DFT results

Calculations on C1 N4 Nb1 Ti4 (R3m) with DFT (PBEsol) yield a volumetric mass density of 6.06 g/cm3, a signed distance to the hull of all other phases (positive above) of 43 meV/atom and an electronic DOS g(E<sub>F</sub>) of 0.40 per eV per atom.